Calculated properties

| Compound | Symmetry | Method | Absorption cross section per unit volume of a small sphere in water from 400 to 700 nm [μm²/μm³] | Absorption cross section per unit volume of a small sphere in water from 700 to 1350 nm [μm²/μm³] |
|---|---|---|---|---|
| La3Ni2Cu3 | Cmcm | r²SCAN | 18 | 5.1 |
| Y2Pt3GaAl4 | P-4m2 | r²SCAN | 23 | 5.2 |
| NbFe4Pt | F-43m | r²SCAN | 12 | 3.6 |
| ordered Mg0.5Zn2.5Ni2 | P4/mmm | r²SCAN | 21 | 4.7 |
| Sr2PtGa7 | P-4m2 | r²SCAN | 14 | 6.3 |
| NbNiZn2 | P4/mmm | r²SCAN | 14 | 7.1 |
| Sc2Co3Pt | P63/mmc | r²SCAN | 14 | 4.4 |
| Ag3Zn7Ga | P3m1 | r²SCAN | 6.5 | 2.3 |